the reaction Ti(N(CH3)2)* → Ti(CH3NCH2)* + H* on Si/Ti-terminated C54-TiSi2(131) (axes a < b < c)
functional: r2SCAN+rVV10//rev-vdW-DF2
remark: this method puts whole depositions too far uphill
reaction energy E$_{rxn}$, non-interacting separate adsorbates: 0.29 eV

gaseous GeH2(NMe2), name: (dimethylamido)dihydridogermanium
functional: binary-encounter-Bethe (BEB) theory on Hartree-Fock orbitals with an ωB97M-V threshold
remark: not checked against measurements
total cross section for ionization by electron impact at 50 eV: 11.5 Å²
total cross section for ionization by electron impact at 70 eV: 12.0 Å²
total cross section for ionization by electron impact at 100 eV: 11.5 Å²
total cross section for ionization by electron impact at 200 eV: 8.92 Å²
total cross section for ionization by electron impact at 500 eV: 5.13 Å²
total cross section for ionization by electron impact at 1000 eV: 3.08 Å²

amorphous InGaZnO4 of low density (4.75 g/cm³), Zn atom (bonded to 4 O at 1.91 to 2.03 Å), defect-free, quenched sample 7
functional: r²SCAN
remark: such values missed their lab check; a learned potential made the glass
⁶⁷Zn quadrupole coupling constant (C_Q): 30.7 MHz
η$_Q$: 0.35

Sn_S defect in a free-standing 2H-WS$_2$ monolayer
functional: HSE06
remark: a lower bound, as the guest's own compounds aren't counted; not checked against measurements
W-rich formation energy for charge state q = 0, with tin supplied from α-Sn: 2.13 eV
S-rich formation energy for charge state q = 0, with tin supplied from α-Sn: 3.50 eV

cobalt monosilicide (CoSi) (P2$_1$3), randomly distributed Co_Si substitutional defects, defect concentration 24% on the Si sublattice, 12.0 per 100 sites overall, FM starting configuration
functional: LDA on PBEsol geometries
mean absolute local magnetic moment: 0.27 μ_B
highest absolute value of the atom-resolved magnetic moments m$_i$: 1.48 μ_B

elementary step CH$_3$C(C)CHC(CH$_3$)CH$_2$O* + * → CH$_3$C(C)CHC(CH$_3$)CHO* + H* on Ru(10$\bar{1}$1)
functional: optB88-vdW//rev-vdW-DF2
remark: the same calculation in rev-vdW-DF2 missed its lab check
barrier height from the adsorbed reactant to the transition state: 0.66 eV

aqueous half-reaction [MoOF3(OH)(H2O)] + e⁻ ⇌ [MoOF3(OH)(H2O)]⁻
functional: ωB97M-V/SMD//B3LYP-D4 with 12 explicit outer waters
remark: the method's mean absolute error on like measurements is 0.19 V; a species often fell apart among outer waters
standard reduction potential vs. SHE: 0.88 V

sphalerite-type GaN with Mg and Zr occupying 25% and 25% of the cation sublattice, respectively, zero stress, one Ga$_{24}$Mg$_{12}$Zr$_{12}$N$_{48}$ special quasirandom structure (SQS)
functional: HSE06 on r2SCAN+rVV10 geometries
remark: not checked against measurements
VBM relative to wurtzite, aligned at the anions: -0.10 eV
ΔE$_c$ relative to wurtzite (anion-aligned): -0.42 eV

aqueous cleavage of the Zn-O bond of Zn(OH)(H2O)2-OIn(OH)2(H2O) (a cluster model of an oxide of In, Ga, Zn or Sn, such as IGZO or ITO) by HF with H3O⁺, pathway with the new ligand coordinating to the metal first, 3 additional explicit waters, preformed etchant complex at 1 mol/L
functional: r2SCAN-D4/SMD//B3LYP-D4
remark: this method missed its lab check; the change with temperature is unreliable; the metal has fewer neighbors than in many solids, so may react far more easily than its film; the metal may hold too few waters; ωB97M-V's barriers on metals are below measured ones; forms with a further bridge, which can be much lower, were left out
log10 of the per-bond transition state theory rate in s⁻¹ at 80 °C with 1 M preformed etchant complex: 6.5

AlCl₃···CH₃CH(CH₃)OH reactant complex on the gas-phase protonolysis pathway to Al(CH₃CH(CH₃)O)Cl₂ + HCl, spin multiplicity 1
functional: ωB97X-D3(BJ)
H–Cl distance (bond formed in the reaction): 2.96 Å
Mayer bond index of the H-Cl bond that the reaction creates: 0.00

bare Co(0001), bis(ethylcyclopentadienyl)ruthenium adsorbed on a full inhibitor layer of butanal (bound by butanal → C4H7O* + ½ H2; 6.1 per nm²), 1.47 nm² cell
functional: optB88-vdW//r2SCAN+rVV10
remark: not checked against measurements
molecular adsorption energy (negative if bound): -0.68 eV

RhB (P63/mmc)
functional: RPBE
unit-cell parameter a: 3.393 Å
c-axis length: 4.173 Å
experiment: a = 3.309, c = 4.224 Å (hexagonal)

aqueous-phase Si–N bond cleavage by H2O, aided by H$_3$PO$_4$, in the SiO_xN_y model cluster Si(OSiH$_3$)$_2$(OH)-NHSiH$_3$, 3 extra explicit H2O, [etchant] = 1 M, associative pathway
functional: r2SCAN-D4/SMD//B3LYP-D4
remark: this method missed its lab check; the change with temperature is unreliable; ωB97M-V's Si-N barriers are far below those from measured etch rates
log₁₀(k$_{TST}$/s⁻¹) per bond (80 °C, [etchant] = 1 M): 2.5
log₁₀(k$_{TST}$/s⁻¹) per bond (160 °C, [etchant] = 1 M): 2.4

amorphous SiO$_2$ with 4.1×10¹⁴ OH/cm², tricarbonyl(trimethylenemethane)ruthenium adsorbed on a full inhibitor layer of trimethoxy(phenyl)silane (bound by SiPh(OMe)3 + H* → SiC8H11O2* + CH4O; 2.1 per nm²), 1.45 nm² supercell
functional: transition-state theory on rev-vdW-DF2//r2SCAN+rVV10
remark: not checked against measurements; one patch of a glass that a learned potential made; the slab has a lower form; with estimated vibrations
log10 of the rate coefficient for molecular desorption in s⁻¹ at 150 °C: 12.0

polar orthorhombic (Pca21) ZrO2 with Sn on 6.25% of the cation sites and uncompensated vacancies on 1.56% of the O sites, stress-free, one quasi-random Zr30Sn2O63 cell, uniform polarization reversal with the polar and spacer layers swapping roles
functional: r²SCAN
remark: not checked against measurements
polarisation switching barrier: 42.2 meV per formula unit
total energy change on polarization reversal with the dopant configuration frozen: 19.9 meV per formula unit
c-axis spontaneous polarization, half the polarization change on switching: 47.0 μC/cm2

gaseous MoO(OH)2⁺, cation of: dihydroxooxomolybdenum
functional: ωB97M-V//ωB97X-D3(BJ)
ground-state multiplicity: 2

elementary step CH$_3$CH(CH$_3$)O* + * → CH$_3$C(CH$_3$)O* + H* on Cu(111)
functional: r2SCAN+rVV10//rev-vdW-DF2
remark: not checked against measurements
reaction energy E$_{rxn}$, non-interacting separate adsorbates: 0.63 eV

clean m-HfO$_2$($\bar{1}$11), N atom (in C4H12NSi; bonded to H, C and Si, and to Hf of the surface) of reacted SiH2(NHtBu)2 (split into C4H12NSi (on Hf and O) and C4H10N (on Hf)), coverage 0.76 × 10¹⁴ cm⁻²
functional: r2SCAN on r2SCAN+rVV10 geometries
remark: other products may be lower
Bader effective charge of nitrogen in the ground state: -1.56 e
Bader charge on N in the core-hole state, including the charge of the hole: -1.38 e
core-hole-induced increase in the adsorbate's Bader electron count (overestimates CT): 0.18

amorphous MgAl2O4, reaction Al-O + H2O → Al-OH + H-O of one molecule with one Al-O bond, at one 1.83 Å bond picked for a low transition state, with the attacked Al bonded to 4 O, and the leaving O to 3 Al at angles of 112° and 131° to the bond
functional: PBE0-D3(BJ) on r2SCAN+rVV10 geometries
remark: barely checked against measurements; a learned potential made the glass; other bonds change too; probably about 0.2 eV too low, to judge by coupled cluster on molecules; the search is unsure in glasses with a metal
barrier to reaction from the molecule's energetically most favourable state beside the bond: 0.08 eV

S atom loss from gaseous PtS$_2$ to form PtS
functional: PBE0-D3(BJ)//ωB97X-D3(BJ)
remark: not checked against measurements
D_0: 3.46 eV

the gas-phase reaction Hf(nBu)Cl3 → HfCl3 + nBu
functional: a collision-limit estimate on ωB97M(2)//PBE0-D3(BJ)
remark: not checked against measurements
common logarithm of an upper bound on the high-pressure-limit rate constant in s⁻¹ at 200 °C: -14.9
common logarithm of an upper bound on the high-pressure-limit rate constant in s⁻¹ at 300 °C: -8.9
common logarithm of an upper bound on the high-pressure-limit rate constant in s⁻¹ at 400 °C: -4.7

H transfer from N$_2$H$_4$* to hfac* to form Hhfac* and NH$_2$NH* on the Rh(211) surface, Hhfac: hexafluoroacetylacetone (enol), hfac: hexafluoroacetylacetonate
functional: rev-vdW-DF2
remark: this method missed its lab check; a lower minimum lies just before the saddle
E$_{act}$ vs. separately adsorbed reactants: 0.37 eV

Ga-Zn-O in the amorphous phase (Ga:Zn at. ratio 1:1), Zn atom (neighbours O at 1.96, 2.00, 2.01 and 2.01 Å; nearest metal Ga at 2.69 Å; 2.57 Å from the defect) at an O vacancy (charge +1; the missing O was bonded to 2 Ga and 1 Zn; nearest metals Ga at 1.7 Å, Ga at 1.9 Å, Zn at 2.6 Å, Zn at 2.8 Å and Ga at 3.3 Å)
functional: HSE06 on r2SCAN geometries
remark: a learned potential made the glass; it may ionize in a larger cell; this form is never the stable one in HSE06
s contribution to the local spin moment in the PAW sphere: 0.009 electrons
l = 1 projected spin population in the atom's PAW augmentation sphere: 0.007 electrons
spin-up minus spin-down d occupation in the atom's PAW sphere: 0.010 electrons

F_O defect in a-In-Ga-Zn-O with a cation ratio of In:Ga:Zn = 1:3:6, E$_F$ at the CB minimum, chemical potentials set to half the F$_2$ and O$_2$ energies, oxygen site previously 1.83 Å from Ga, 2.04 Å from Zn and 2.13 Å from In
functional: HSE06 (relaxed in HSE06)
remark: a learned potential made the glass; not checked against measurements; one site in one model
defect formation energy, q = +1: -0.53 eV
defect formation energy, q = -1: 0.26 eV

gaseous PdCpF, name: (cyclopentadienyl)fluoropalladium
functional: binary-encounter-Bethe (BEB) theory on Hartree-Fock orbitals with an ωB97M-V threshold
remark: not checked against measurements; Hartree-Fock's electronic state may differ from DFT's; a ground state's spin is unsure
k$_{ion}$ (Maxwellian electrons, k$_{BT}$ = 2 eV): 4.6e-16 m³/s
k$_{ion}$ (Maxwellian electrons, k$_{BT}$ = 3 eV): 3.1e-15 m³/s
k$_{ion}$ (Maxwellian electrons, k$_{BT}$ = 5 eV): 1.8e-14 m³/s
k$_{ion}$ (Maxwellian electrons, k$_{BT}$ = 10 eV): 9.6e-14 m³/s

the reaction AlH(CH3)2F* + TaF4* → Al(CH3)2F* + TaHF4* on Al-terminated Al3Ta(110)
functional: rev-vdW-DF2
remark: this method puts whole depositions too far uphill
reaction energy E$_{rxn}$, non-interacting separate adsorbates: -0.07 eV

Ga-Zn-O in the amorphous phase (Ga:Zn at. ratio 2:1), Ga atom (bonded to 4 O; 2.89 Å from the defect) at interstitial H (charge -1; as H on metal; nearest metals Ga at 1.6 Å, Zn at 1.8 Å, Ga at 2.9 Å, Ga at 3.2 Å and Zn at 3.2 Å)
functional: LAK on r2SCAN geometries
remark: such values missed their lab check; a learned potential made the glass; usually not the lowest form at this charge; includes a lasting rearrangement of the glass
nuclear quadrupole coupling constant C_Q of ⁷¹Ga: -26.9 MHz

an O vacancy in amorphous In-Ga-Zn oxide (In:Ga:Zn = 5:1:6), mean over sites
functional: HSE06 (relaxed in HSE06) + transition-state theory with r2SCAN prefactors
remark: a learned potential made the glass; not checked against measurements
base-10 logarithm of the transition-state-theory rate (per second) for the lowest-barrier vacancy hop, q = +2, 100 °C: 5.8
base-10 logarithm of the transition-state-theory rate (per second) for the lowest-barrier vacancy hop, q = +2, 250 °C: 7.7
base-10 logarithm of the transition-state-theory rate (per second) for the lowest-barrier vacancy hop, q = +2, 400 °C: 8.9

amorphous In-Ga-Zn oxide (In:Ga:Zn = 1:1:4), Zn atom (bonded to 4 O; 3.07 Å from the defect) at interstitial H (charge -1; as H on metal; nearest metals Ga at 1.5 Å, In at 2.3 Å, Zn at 2.5 Å, Zn at 2.5 Å and Zn at 3.1 Å)
functional: LAK on r2SCAN geometries
remark: such values missed their lab check; a learned potential made the glass; usually not the lowest form at this charge; includes a lasting rearrangement of the glass
⁶⁷Zn quadrupole coupling constant (C_Q): -24.1 MHz

aqueous-phase [In(HO$_2$)$_3$(H$_2$O)$_3$], octahedral, singlet, ligand bound by 3 O, protonated at O ×3; ligand, in any protonation state: peroxide
functional: B3LYP-D4/C-PCM with 12 explicit outer waters
average In–O bond distance to the ligand: 2.160 Å
In–water bond distance (avg.): 2.279 Å
number of H-bonds donated to outer-shell waters: 6
number of HOH···solute hydrogen bonds from the outer waters: 8

AlI* + * → Al* + I* on Mo(321), with * a surface site
functional: harmonic transition-state theory on RPBE//rev-vdW-DF2
log10(k$_f$/s⁻¹) at 200 °C: 11.4
log10(k$_f$/s⁻¹) at 300 °C: 11.5
log10(k$_f$/s⁻¹) at 400 °C: 11.6
log10 of the backward rate constant in site⁻¹ s⁻¹ at 300 °C and unit coverages: 9.0
log10 of the reactive sticking coefficient at 300 °C: 0.0

organosilicate glass (SiCOH) with CH2 as a quarter of its bridges (modelled as Si32C16O48H32), reaction Si-O + NH3 → Si-NH2 + H-O of one molecule with one Si-O bond, at one 1.62 Å bond picked as typical, with the attacked Si bonded to 4 O, and the leaving O to 2 Si at an angle of 136° to the bond
functional: rev-vdW-DF2 on r2SCAN+rVV10 geometries
remark: not checked against measurements; the glass is a bond-switching model
E(pre-reaction complex) − E(empty glass) − E(free molecule): -0.06 eV